InGa$_3$N$_2$As$_2$ in R3m, rhombohedral | DFT (LDA) (remark: doubtful: it includes the strain energy of another functional's geometry) | ΔH$_f$ -0.1 eV per atom
MgPb$_3$S$_4$ in R$\bar{3}$m, rhombohedral | DFT (LDA) (remark: doubtful: it includes the strain energy of another functional's geometry) | ΔH$_f$ -0.9 eV per atom
Ba$_5$V$_5$O$_{14}$ in P$\bar{3}$m1, trigonal | DFT (LDA) (remark: doubtful: it includes the strain energy of another functional's geometry) | ΔH$_f$ -3.1 eV per atom
Cu$_2$VSe$_4$ in P$\bar{4}$2m, tetragonal | rev-vdW-DF2 | ΔH$_f$ -0.4 eV per atom
Ti$_2$NbCo$_3$ in Imma, orthorhombic | DFT (PBEsol) | ΔH$_f$ -0.3 eV per atom
SnGeTe$_2$ in R3m, rhombohedral | rev-vdW-DF2 | ΔH$_f$ -0.2 eV per atom
Ge$_3$Sn$_4$Si in I$\bar{4}$2m, tetragonal | rSCAN (remark: doubtful: it includes the strain energy of another functional's geometry) | ΔH$_f$ 0.1 eV per atom
BiSbSTeSe in Cm | DFT (LDA) (remark: doubtful: it includes the strain energy of another functional's geometry) | ΔH$_f$ -0.2 eV per atom